{"formula": "the reaction SiHN(C(CH3)(NCH3))(CH3)* → Me-amd* + SiH* on Sc/Si-terminated ScSi(010) (axes c < a < b)", "case": "Me-amd: N,N'-dimethylacetamidinate", "xc": "RPBE//rev-vdW-DF2", "remark": "the program warned about an electronic state", "intrinsic activation energy of the surface step, from the adsorbed reactant [eV]": 0.01}
{"formula": "scission of surface-bound CHCHO into surface-bound HCO and CH on Ru(10-15)", "xc": "r2SCAN+rVV10//rev-vdW-DF2", "remark": "the same calculation in rev-vdW-DF2 missed its lab check", "intrinsic activation energy of the surface step, from the adsorbed reactant [eV]": 0.92}
{"formula": "Al(CH3)2Cl* dissociation to Al(CH3)Cl* and CH3* on the Al-terminated θ-CuAl2(001) surface at an acac precoverage of 2.2 nm⁻²", "case": "1.83 nm² cell, acac: acetylacetonate", "xc": "rev-vdW-DF2", "remark": "this method missed its lab check on clean surfaces' barriers; the surface itself rearranges; the layer has a lower arrangement that the search missed", "intrinsic activation energy of the surface step, from the adsorbed reactant [eV]": 0.82}
{"formula": "surface reaction POF3_ads → PF3_ads + O_ads on single-crystal Ir(111)", "xc": "r2SCAN+rVV10//rev-vdW-DF2", "remark": "the same calculation in rev-vdW-DF2 missed its lab check", "intrinsic activation energy of the surface step, from the adsorbed reactant [eV]": 0.05, "apparent activation energy relative to the gas-phase reactant [eV]": -0.59}
{"formula": "the reaction Al(C2H5)Cl2* → Al(C2H5)Cl* + Cl* on Al-terminated RuAl(100)", "xc": "rev-vdW-DF2", "remark": "this method missed its lab check", "intrinsic activation energy of the surface step, from the adsorbed reactant [eV]": 0.51, "apparent activation energy relative to the gas-phase reactant [eV]": -1.76}
{"formula": "bond scission of adsorbed SiI2OCH(CH3)2 that gives CH3CH(CH3)O* and SiI2* on Si-terminated C54-type TiSi2(111)", "xc": "r2SCAN+rVV10//rev-vdW-DF2", "remark": "the same calculation in rev-vdW-DF2 missed its lab check", "intrinsic activation energy of the surface step, from the adsorbed reactant [eV]": 0.58}
{"formula": "dissociation of adsorbed Al(CH3CH(CH2)CH3)2Br into adsorbed Al(CH3CH(CH2)CH3)Br and CH3CH(CH2)CH3 on Al/Sc-terminated Al3Sc(111)", "xc": "rev-vdW-DF2", "remark": "this method missed its lab check", "intrinsic activation energy of the surface step, from the adsorbed reactant [eV]": 0.61, "apparent activation energy relative to the gas-phase reactant [eV]": -1.33}
{"formula": "the reaction PF3* → PF2* + F* on Al/Ni-terminated NiAl(110)", "xc": "r2SCAN+rVV10//rev-vdW-DF2", "remark": "the same calculation in rev-vdW-DF2 missed its lab check", "intrinsic activation energy of the surface step, from the adsorbed reactant [eV]": 0.84, "apparent activation energy relative to the gas-phase reactant [eV]": -0.55}